First-principles data

formula	symmetry	case	method	remark	result
RhPd5(110) slab	P4/mmm, No. 123	5.8 Å film	PBEsol	doubtful	average DOS within approximately ±0.2 eV of the Fermi level 2.178 states/eV per atom
Mo3Al2C	P4_132, No. 213	Fe substituting for Mo, 1 in 12	PBEsol	-	average DOS within approximately ±0.4 eV of the Fermi level 0.648 states/eV per atom; spin polarization near E_F -4.88 %; total spin magnetic moment of the cell 1.898 μ_B; max. atomic spin moment m_s 1.626 μ_B
MgSc2In	Fm-3m, No. 225	neutral Mg on the Sc site, 32-atom cell, from the pure elements	optB86b-vdW	doubtful: it includes the strain energy of another functional's geometry	formation enthalpy 0.46 eV
Rh2Al2Ge	C2/m, No. 12	-	OFR2	-	average DOS within approximately ±0.4 eV of the Fermi level 0.425 states/eV per atom
AlB6N4P3	R3m, No. 160	Si substituting for P (site 2 of 3), 11.1% Si	v2-sregTM	-	calculated E_LUMO − E_HOMO 0.000 eV
Pt2Au	P-3m1	(0001) surface, 13.9 Å film	PBEsol	-	calculated band gap 0.00 eV
Sc6BiSb3Te2	C2, No. 5	-	SOGGA	doubtful: it includes the strain energy of another functional's geometry	enthalpy of mixing ΔH_mix from the C2/c end members Sc3Sb2Te and Sc3Bi2Te -0.070 meV/atom
K4H4Se2Mo5O23	C2	-	HSE06	-	calculated largest gap near E_F 4.216 eV; calculated E_LUMO − E_HOMO 4.216 eV
Ti3VCN3(11-20) slab	R3m, No. 160	5.9 Å film	r2SCAN	-	E_surf 3.01 J/m2
chalcopyrite ZnSnAs2	-	Se substituting for As, 1 in 16	optB86b-vdW	doubtful: it includes the strain energy of another functional's geometry	substitution energy E_sub -0.09 eV
BiSb3S2Se2Te2	Pm, No. 6	-	rev-vdW-DF2	-	atomic volume 29.1 Å3/atom
Mg4SnSiO8	C2/m, No. 12	neutral O vacancy (next to 3 Mg and 1 Si), 28-atom cell, from the pure elements	r2SCAN+rVV10	doubtful: it includes the strain energy of another functional's geometry	formation enthalpy 6.98 eV
Mg3HfTiMnN6	C2, No. 5	-	SevenNet-l3i5 (machine-learned potential)	-	polycrystalline transverse sound velocity 4.104 km/s; θ_D from elastic constants 627.6 K
Y2ScIn2(100) slab	P4/mbm, No. 127	15.6 Å film	HSE06	-	electron work function 3.42 eV
Ir2Si(100) slab	Pnma, No. 62	7.9 Å film	PBEsol	-	electron work function 5.06 eV
TiVO4	I4_1md, No. 109	-	SevenNet-l3i5 (machine-learned potential)	-	bulk modulus B 223 GPa
MgLaPt	P4/nmm, No. 129	Ir substituting for Pt, 1 in 8	optB88-vdW	doubtful: it includes the strain energy of another functional's geometry	substitution energy E_sub 0.67 eV
ZnC4H2O4	C2/c, No. 15	P substituting for C (next to 1 H), 4.17% P	HSE06	doubtful	calculated largest gap near E_F 2.259 eV
ScCrS3	R-3	-	PBEsol+DMFT	-	highest long-lived on-site d-electron moment in the paramagnetic (PM) phase 3.088 μ_B; largest unscreened (instantaneous) d-shell local moment 3.302 μ_B
LaAu2ZnGa2	P-3m1	(11-20) surface, 6.6 Å film	HSE06	doubtful: it includes the strain energy of another functional's geometry	E_surf 1.04 J/m2
Ag4Cu(101) slab	I4/m, No. 87	10.0 Å film	r2SCAN+SOC	doubtful: it includes the strain energy of another functional's geometry	E_surf 1.19 J/m2
Au4In2SnSb	I4/mmm, No. 139	-	r2SCAN+D3(BJ)+SOC	doubtful: it includes the strain energy of another functional's geometry	enthalpy of formation -0.12 eV atom⁻¹
Ti4NbCo5	P4/mmm, No. 123	-	PET-OMat-S (machine-learned potential)	without LO-TO splitting	highest phonon wavenumber at q = 0 (without LO–TO splitting) 303 1/cm
Sn3S4Se2	-	neutral S on the Se site in a sheet, 36-atom cell	optB86b-vdW	doubtful	electron affinity 5.27 eV